- gaseous InH2(NHtBu), name: (tert-butylamido)dihydridoindium: ωB97X-D3(BJ) Hirshfeld charge on the In atom 0.48 e, Hirshfeld charge on each lone H on the central In -0.14 e, Hirshfeld charge on the tert-butylamido ligand -0.19 e
- the reaction Ru(CH3)* → Ru(CH2)* + H* on Ru(0001): r2SCAN+rVV10//rev-vdW-DF2 (remark: this method puts whole depositions too far uphill) reaction energy (each species adsorbed separately) -0.16 eV
- B interstitial at the coincidence-lattice interface between NiAl(110) and Ru(0001), areal solute density 1/0.93 nm⁻², commensurate 8:15 surface cells, θ = 30°, ε(Ru) = -0.2%, -2.2%: DFT (r2SCAN) (remark: not checked against measurements; an idealized interface, with no sites tried inside the Ru) segregation energy from an interstitial site in bulk NiAl (negative if bound) (most stable site) -3.16 eV
- monoclinic InGaZnO4 (indium gallium zinc oxide) (P2/m), nitrogen incorporated on the oxygen sublattice paired with a zinc-on-gallium antisite defect, Ga and Zn ordered in rows, charge +1, spin 1/2, on the O site with 2 Ga and 2 Zn at a mean 1.99 Å, about Cs symmetry, nucleus: N with 1 O at 1.35 Å, 1 Ga at 1.88 Å and 2 Zn at 2.18 to 2.20 Å, part of the defect and with the most spin: hybrid DFT (HSE06) (remark: this charge is never the stable one) isotropic ¹⁴N hyperfine coupling a 21.2 MHz, axial ¹⁴N hyperfine coupling b (A∥ = a + 2b) 28.8 MHz, quadrupole coupling eQVzz/h of ¹⁴N -5.03 MHz, field-gradient asymmetry η 0.78, net spin on the atom (in its Voronoi cell) 0.538 electrons, net s spin on the atom (in its PAW sphere) 0.014 electrons
- NEtMe2 adsorbed on hydroxylated α-Al2O3(0001), with 15.3 bridging OH per nm², non-dissociative adsorption, θ = 0.73 nm⁻²: HSE06-D3//r2SCAN+rVV10 (remark: not checked against measurements) adsorption energy (negative if bound) -0.75 eV
- Sn–O bond cleavage in Sn(OH)3-OSn(OH)3 (a cluster model of SnO2) by HBr in aqueous solution, explicit solvation by 3 extra waters, 1 molar etchant in preassociated form, bond from metal to entering group formed first: ωB97M-V/C-PCM//B3LYP-D4 (remark: this method missed its lab check; includes the metal's uptake of water; the metal may hold too few waters; forms with a further bridge, which can be much lower, were left out) Gibbs energy of the reactant complex relative to the separated reactants (25 °C) -100.0 kJ/mol, Gibbs energy of the first transition state relative to the separated reactants (Sn-Br forms and H transfer, 25 °C) -77.5 kJ/mol, Gibbs energy of the intermediate relative to the separated reactants (with the bond whole and a new group other than water on the metal, 25 °C) -146.8 kJ/mol, Gibbs energy of the second transition state relative to the separated reactants (Sn-O breaks, 25 °C) -98.9 kJ/mol, Gibbs energy of the product complex relative to the separated reactants (25 °C) -98.6 kJ/mol
- Co(CH2CHCH)(CO)3 adsorbed on Co/Si-terminated CoSi(100) precovered with 14.1 Si per nm², 1.56 nm² cell: rev-vdW-DF2 (remark: the surface itself rearranges; an adsorbed state may be short-lived) net Bader charge on the adsorbate -3.62 e, work function change on adsorption -0.07 eV, highest harmonic wavenumber of the adsorbate 3010 cm-1
- gas-phase protolysis RuCp2 + CH3OH → Ru(CH3O)Cp + CpH: PBE0-D3(BJ)//ωB97X-D3(BJ) (remark: the same calculation in ωB97M-V missed its lab check on activation energies; the saddle lies below the separated products) activation enthalpy at 298 K (from separated reactants, singlet path) 188.9 kJ/mol
- amorphous Al2O3 on amorphous InGaZn4O7, O atom (bonded to 1 Sn at 1.97 Å, 1 In at 2.15 Å and 2 Zn at 2.15 to 2.25 Å; bonded to the added Sn; 3.6 Å into the amorphous InGaZn4O7 from the interface) at Sn on Zn's site with added H (charge +3; 3.3 Å into the amorphous InGaZn4O7 from the interface) in a stack: HSE06 ΔSCF (remark: atoms' shifts narrowly missed their lab check; one small model of the interface) core-level O 1s binding-energy shift (relative to the mean line inside the amorphous InGaZn4O7 without the defect) 1.40 eV
- conversion of adsorbed Al(CH3)3 and adsorbed ScCl3 into adsorbed Al(CH3)3Cl and adsorbed ScCl2 on Al/Sc-terminated Al3Sc(111): harmonic transition-state theory on r2SCAN+rVV10//rev-vdW-DF2 (remark: the same calculation in rev-vdW-DF2 missed its lab check on barriers; an adsorbate has partly split; a lower minimum than the products' lies just after the saddle; only an estimate, as no saddle converged) log10 of the backward rate constant in s⁻¹ (300 °C, per site at unit coverages) 11.4
- O-vacancy defect in an a-In-Ga-O film composition of In:Ga = 2:1 (atomic), EF at the CBM, referenced to ½O2: DD-PBE0 (remark: a learned potential made the glass; not checked against measurements; some of its traps are shallow in r2SCAN, and may ionise in a larger cell) standard deviation over sites of the formation energy (charge 0) 0.46 eV
- the gas-phase dissociation PH(CF3) → P(CF3) + H: CCSD(T)//ωB97X-D3(BJ) (remark: not checked against measurements) bond dissociation energy at 0 K 3.25 eV
- tetragonal Mg2Ir5B2As (P4/mbm), at the r2SCAN equilibrium geometry: hybrid DFT (HSE06) mean Fermi velocity 6.79 ×10⁵ m/s
- splitting of CCCCC* into CCC* and C2* on Al-terminated γ-TiAl(110): RPBE//rev-vdW-DF2 (remark: the saddle has no imaginary mode on a rigid slab; the barrier may be too low, as DFT didn't follow the whole path) activation barrier from the adsorbed reactant 1.31 eV
- perovskite BaTiO3 with 1 N for O and 1 F for O in 8 formula units, lowest arrangement found, stress-free, space group Cm, pseudocubic axes a ≤ b ≤ c, single domain at 0 K and fixed strain: DFT-PBEsol (remark: the same calculation in r2SCAN+rVV10 missed its lab check; functionals disagree over twofold along one direction; the cell is polar, so this may be a frozen ferroelectric's response) mean static permittivity 119, static permittivity along a 164, static permittivity along b 164, static permittivity along c 30.4
- aqueous cleavage of the Si-O bond of Si(CH3)(OH)2-OSiH3 (a cluster model of a low-k organosilicate) by HO2⁻ (keeping its O-O bond), 1 M etchant, 3 more waters treated explicitly, associative channel: r2SCAN-D4/SMD//B3LYP-D4 (remark: this method missed its lab check; the change with temperature is unreliable) log10 of the Eyring rate per bond in s⁻¹ (80 °C, 1 mol/L of etchant) 3.5
- Si, zirconium interstitial, charge +2, spin 1, about C3v symmetry, nucleus: Zr with 10 Si at 2.52 to 2.85 Å, part of the defect and with the most spin: r2SCAN on HSE06 geometries (remark: hardly checked against measurements for such a metal; much of the isotropic part may be the PAW potential's error; the isotropic part is numerically unsure by about 3 MHz; the orbital term is left out, and may be large; the isotropic part lacks core polarization; in a test radical the isotropic part was over 25% off the all-electron value) isotropic ⁹¹Zr hyperfine coupling a 5.22 MHz
- Al2SiO5 with an amorphous structure, one N2 molecule: rev-vdW-DF2 on r2SCAN+rVV10 geometries (remark: not checked against measurements; a learned potential made the glass; in some cells counted from a lower form of the glass) solution energy at the lowest site (from the free gas, negative if bound, median over 5 cells) 0.22 eV
- the gas-phase reaction Hf(nPr)4 → HfH(nPr)3 + propene: ωB97M(2)//PBE0-D3(BJ) (remark: not checked against measurements) reaction enthalpy at 298 K 122.3 kJ/mol
- pristine Rh(111), Cl atom (bonded to Si) of intact adsorbed SiCl2, at a coverage of 1.01/nm²: RPBE ΔSCF on r2SCAN+rVV10 geometries (remark: its lab check passed, but had no case like this; at best metastable, as a reacted form is lower) core-level Cl 2p3/2 binding energy (from the Fermi level, calibrated to one measured line) 198.85 eV
- bare (0001) face of beta-Si3N4, surface Si atom (bonded to 3 N, and to Cl of the adsorbate; 0.3 Å below the adsorbate-free surface's top heavy atom) beside reacted SiCl4 (split into Cl3Si (on N and Si) and Cl (on Si)), at a coverage of 0.67/nm²: HSE06 ΔSCF on r2SCAN+rVV10 geometries (remark: its lab check passed, but had no case like this; the surface is metastable, as it has a lower form; other products may be lower) core-level Si 2p3/2 binding energy (from the vacuum level of the adsorbate-free surface, calibrated to one measured line) 107.41 eV, core-level Si 2p3/2 binding-energy shift (relative to the substrate's own line) 0.60 eV
- gas-phase reaction [ScH3]2 → 2 ScH3: ωB97M(2)//PBE0-D3(BJ) (remark: not checked against measurements) dissociation enthalpy at 298 K 257.3 kJ/mol
- the reaction Al(EtCp)Cl* → Al(EtCp)* + Cl* on Al/Ni-terminated NiAl(110): rev-vdW-DF2 (remark: this method missed its lab check) activation barrier from the adsorbed reactant 0.13 eV
- monoclinic HfO2 (P21/c), Lu on Hf's site, net spin 1 μB at charge 0 and 0 μB at charge -1: DD-r2SCAN (remark: the same atoms are lower as another defect; such values missed their lab check) effective phonon energy (charge 0, along the 0/-1 configuration coordinate) 27 meV, relaxation energy (charge -1, from the geometry of charge 0) 1.33 eV, Huang Rhys factor (charge -1, from the geometry of charge 0) 39, effective phonon energy (charge -1, along the 0/-1 configuration coordinate) 29 meV, emission width at 0 K (electron capture at charge 0) 0.54 eV
- α-cristobalite SiO2(101) surface with 4.9 single silanol groups per nm², C atom (in C9H17N2Zr; bonded to H, 2 C and Zr; one of 5 alike) of the adsorbed product of the step O-H* + ZrCp(NMe2)3 → O-Zr(C5H5)(NMe2)2* + HNMe2, at a coverage of 0.61/nm²: r2SCAN+rVV10 (remark: the product may have lower forms) bond length C-H 1.08 Å, shortest bond length C-C 1.41 Å, longest bond length C-C 1.42 Å, bond length C-Zr 2.53 Å, height above the adsorbate-free surface's top heavy atom 2.8 Å
- In-Ga-Zn oxide (amorphous, 1:3:2 metal atomic ratio), O atom (neighbours Ga at 1.82 Å (which has 4 O), Ga at 1.87 Å (5 O), Zn at 2.01 Å (5 O); 3.31 Å from the defect) at an O vacancy (charge +2; the missing O was bonded to 1 In, 1 Ga and 1 Zn; nearest metals In at 2.4 Å, Zn at 2.4 Å, Ga at 3.2 Å, Ga at 3.3 Å and In at 3.4 Å): r2SCAN ΔSCF (remark: not checked against measurements; a learned potential made the glass; includes a lasting rearrangement of the glass; without the cell's charged background, about 0.2 eV higher per unit of positive charge) core-level O 1s binding-energy shift (relative to its element's mean in the defect-free film) -0.49 eV
- gaseous SnH(NH2), name: amidohydridotin: ωB97M-V//ωB97X-D3(BJ) (remark: not checked against measurements) vertical ionization energy 8.79 eV, adiabatic ionization energy 8.49 eV, vertical electron affinity 0.27 eV, adiabatic electron affinity 0.49 eV, anion vertical detachment energy 0.67 eV
- a-InGaO (In:Ga = 1:2), O atom (bonded to 1 In and 2 Ga; 3.36 Å from the defect) at interstitial H (charge +1; as a hydroxyl; nearest metals Ga at 2.5 Å, Ga at 2.6 Å, In at 2.7 Å, Ga at 2.7 Å and In at 2.9 Å): HSE06 on r2SCAN geometries (remark: such values missed their lab check; a learned potential made the glass; includes a lasting rearrangement of the glass) quadrupole coupling C_Q of ¹⁷O 5.48 MHz
- single Pt-for-Rh substitution 3.3 Å deep in Si-terminated RhSi(011) (MnP prototype), axis convention b < a < c: rev-vdW-DF2 height of Pt above the clean surface's top atoms -3.29 Å, displacement of Pt from the lattice site 0.06 Å, distance from Pt to the nearest Si 2.43 Å, distance from Pt to the nearest Rh 2.82 Å, Bader charge of Pt -1.13 e, largest displacement of a host atom 0.14 Å
- cubic SiC (F-43m), boron replacing carbon at the intrinsic stacking fault on the (111) plane, defect charge of -1: DFT (r2SCAN) (remark: not checked against measurements) segregation energy (on the site nearest the fault plane, negative if bound, from the side of the polar fault on which the guest's energy is lower) 0.068 eV, segregation energy (on the lowest site near the fault, negative if bound, from the side of the polar fault on which the guest's energy is lower) -0.034 eV
- second intermediate in the aqueous cleavage of the Si-Si bond of Si(GeH3)2(OH)-SiH3 (a cluster model of SiGe) by OH⁻, 3 further explicit waters, etchant at 1 mol/L, associative path; at this point: with the bond broken and a new group on the center: ωB97M-V/SMD//B3LYP-D4 intrinsic atomic orbital charge on the central Si 1.12 e, intrinsic atomic orbital charge on the leaving Si -0.25 e
- NiSi(111) slab with Ni/Si termination and a CH2CHCH2 adsorbate layer, surface cell area 1.16 nm²: rev-vdW-DF2 work function (0.9 per nm²) 4.52 eV, mean Bader charge per adsorbate (0.9 per nm²) -1.73 e, work function (1.7 per nm²) 4.20 eV, mean Bader charge per adsorbate (1.7 per nm²) -1.75 e, work function (2.6 per nm²) 3.96 eV, mean Bader charge per adsorbate (2.6 per nm²) -1.77 e